Calculated properties

According to r²SCAN, Sn replacing Sb in hexagonal Hf5GaSb3 (P6_3/mcm, hexagonal) (1 in every 12 substituted) has a density of states within about 0.4 eV of the Fermi level of 0.375 states/eV per atom.

At the HSE03 level, trigonal LiBa3Nb2O9 (P-3m1, trigonal) shows a density of states within about 0.4 eV of the Fermi level of 0.547 states/eV per atom.